{"formula": "monoclinic HfO2", "sg": "P21/c", "case": "vacancy of O, on the O site with 3 Hf neighbours at a mean 2.08 Å, net spin 0 μB at charge +2 and 1 μB at charge +1", "xc": "HSE", "remark": "the host also self-traps holes; such values missed their lab check", "luminescence band width at 0 K for capture of a hole by the defect with charge +1 [eV]": 0.51}
{"formula": "4H-CSi", "case": "Ni_i center, net magnetization 1 μB (q = +1), 0 μB (q = 0)", "xc": "r²SCAN", "remark": "such values missed their lab check", "emission FWHM at 0 K for electron capture in charge state +1 [eV]": 0.36}
{"formula": "diamond cubic Si", "sg": "Fd-3m", "case": "Ga on Si's site next to Pt on Si's site, net spin 1 μB at charge 0 and 0 μB at charge -1", "xc": "DD-r2SCAN", "remark": "the spin is unsure; such values missed their lab check", "emission FWHM at 0 K for electron capture in charge state 0 [eV]": 0.10, "luminescence band width at 0 K for capture of a hole by the defect with charge -1 [eV]": 0.11}